Calculated properties

Within HSE06-D3(BJ)//r2SCAN+rVV10, the etch step (*Si)3SiCl + MeOH(g) → (*Si)3Si(OCH3) + HCl(g) (MeOH replacing Cl) on chlorine-terminated silicon (111) with one Si-Cl bond per top-layer atom (1.15 nm² supercell) (remark: its k-points omit Γ, so the gap may be too wide) is found to have a calculated gap of the thin slab with its surface states (before the step) of 1.76 eV, a highest occupied level of the slab (before the step, relative to vacuum) of -6.33 eV, a lowest unoccupied level of the slab (before the step, relative to vacuum) of -4.57 eV, a calculated gap of the thin slab with its surface states (at the transition state) of 1.77 eV, a calculated gap of the thin slab with its surface states (after the step, with any gaseous product gone) of 1.76 eV and a highest occupied level of the slab (after the step, with any gaseous product gone, relative to vacuum) of -6.08 eV.
Within r2SCAN+rVV10, the etch step (*O)3SiCl + Cl2(g) → (*O)2SiCl2 + *OCl (Cl2 breaking the Si-O back bond) on SiO2 (amorphous, OH surface density 4.1/nm²) (Si site with initial Si-O bond lengths of 1.61, 1.63 and 1.64 Å and Si-Cl of 2.01 Å, cleavage of the 1.64 Å bond, 1.45 nm² surface cell) (remark: one patch of a glass that a learned potential made; one site of one small amorphous model; the surface is metastable, as it has a lower form) is found to have a calculated gap of the thin slab with its surface states (before the step) of 6.12 eV and a calculated gap of the thin slab with its surface states (with the products adsorbed) of 3.96 eV.
The etch step (*N)3Si(NH2) + HF(g) + H2O(g) → (*N)3SiF + H2O(g) + NH3(g) (HF replacing NH2, with H2O as the proton's relay) on amorphous Si3N4 with 4.3 NH2 and 4.3 NH per nm² (at the Si that starts bonded to N at 1.72, N at 1.75, N at 1.77 and N at 1.77 Å, whose 1.72 Å bond breaks, 1.16 nm² cell) was studied in HSE06-D3(BJ)//r2SCAN+rVV10 (remark: one patch of a glass that a learned potential made; one site of one small amorphous model; the surface is metastable, as it has a lower form), where its calculated gap of the thin slab with its surface states (before the step) equals 4.34 eV, its highest occupied level of the slab (before the step, relative to vacuum) equals -5.17 eV and its lowest unoccupied level of the slab (before the step, relative to vacuum) equals -0.83 eV.